DFT results

Compound & Space group & System & Functional & Remark & Result \\
\hline
Li2BeSiO4 & C2221 & - & r²SCAN & signs depend on the cell's orientation & ionic contribution to the electro-optic coefficient r63 -0.08 pm/V; ionic contribution to the electro-optic coefficient r52 -0.08 pm/V; ionic contribution to the electro-optic coefficient r41 0.02 pm/V \\
La2GeI2 & R-3m, rhombohedral & conduction-band electrons & HSE06 + spin-orbit coupling & - & S at carrier concentration 1e+18 cm⁻³ and T = 300 K -575 uV/K; S at carrier concentration 1e+19 cm⁻³ and T = 300 K -377 uV/K; S at carrier concentration 1e+20 cm⁻³ and T = 300 K -181 uV/K; S at carrier concentration 1e+21 cm⁻³ and T = 300 K -31 uV/K \\
CaYCuTeS2 & Cmcm, orthorhombic & - & r²SCAN & - & upper limit of the phonon spectrum 313 cm-1; ωLO,max at Γ 313 cm-1; DOS-weighted average phonon frequency ωav 163 cm-1; Debye temperature from the first moment of the phonon density of states 313 K; largest phonon band gap 0 cm-1; zero-point vibrational energy (ZPVE) 30.3 meV atom⁻¹ \\
Ba8In6O17 & C2/m, monoclinic & - & r²SCAN & has imaginary modes & high-frequency dielectric constant 4.24; refractive index n 2.06; n_max − n_min 0.146; sub-gap reflectivity R 0.120; electronic polarizability αe 68.2 Å³ per formula unit; ωLO,max 744 cm-1 \\
Ca3Cu2O5 & Immm & - & r²SCAN & - & first moment of the normalized calcium partial phonon density of states 221 cm-1; first moment of the normalized copper partial phonon density of states 231 cm-1; first moment of the normalized oxygen partial phonon density of states 374 cm-1 \\
CaMn2Sb2 & P-3m1 & - & r²SCAN+rVV10 & - & first moment of the normalized calcium partial phonon density of states 154 cm-1; first moment of the normalized manganese partial phonon density of states 153 cm-1; first moment of the normalized antimony partial phonon density of states 115 cm-1 \\
CoTi4(PO4)6 & R-3 & - & r²SCAN+U & - & rms atomic displacement of cobalt per Cartesian direction at 0 K 0.046 Å; rms atomic displacement of titanium per Cartesian direction at 0 K 0.039 Å; rms atomic displacement of phosphorus per Cartesian direction at 0 K 0.039 Å; rms atomic displacement of oxygen per Cartesian direction at 0 K 0.060 Å \\
Y2S3 & Pnma & holes & r²SCAN + spin-orbit coupling & The undoped crystal's own electrons and holes change the coefficient by 10 μV/K or more up to 10¹⁸ per cm³ at 900 K, and the second set's often at heavier doping and lower temperature too. Those values hang on the gap, and on giving electrons and holes the same relaxation time. r2SCAN usually makes a gap too narrow. HSE06 gives these bands a gap of 1.44 eV & S at carrier concentration 1e+18 cm⁻³ and T = 600 K 597 uV/K; S at carrier concentration 1e+19 cm⁻³ and T = 600 K 400 uV/K; S at carrier concentration 1e+20 cm⁻³ and T = 600 K 217 uV/K; S at carrier concentration 1e+21 cm⁻³ and T = 600 K 69 uV/K \\